Calculated properties

compound  space group  case  theory  remark  result
monoclinic HfO$_{2}$  No. 14  oxygen monovacancy, minimum-energy configuration at every charge state  HSE06  the supercell may bias an open shell's anisotropy; not checked against measurements  transition level above the valence band top at a hydrostatic volume change of -1.5% (+2/+1) 3.613 eV; transition level above the valence band top at a hydrostatic volume change of +1.5% (+2/+1) 3.694 eV; transition level above the valence band top at -2% biaxial strain in the (001) plane (+2/+1) 3.677 eV; transition level above the valence band top at +2% biaxial strain in the (001) plane (+2/+1) 3.687 eV; transition level above the valence band top at -1% strain under uniaxial stress along [100] (+2/+1) 3.658 eV; transition level above the valence band top at +1% strain under uniaxial stress along [100] (+2/+1) 3.640 eV
4H-SiC  P63mc  B on C's site next to B on C's site, in its lowest form at each charge  HSE06  not checked against measurements  transition level above the valence band top at a hydrostatic volume change of -1.5% (0/-1) 1.178 eV; transition level above the valence band top at a hydrostatic volume change of +1.5% (0/-1) 1.128 eV; transition level above the valence band top at -2% biaxial strain in the (001) plane (0/-1) 1.288 eV; transition level above the valence band top at +2% biaxial strain in the (001) plane (0/-1) 0.899 eV; transition level above the valence band top at -1% strain under uniaxial stress along [100] in the most favourable orientation (0/-1) 1.225 eV; transition level above the valence band top at +1% strain under uniaxial stress along [100] in the most favourable orientation (0/-1) 1.128 eV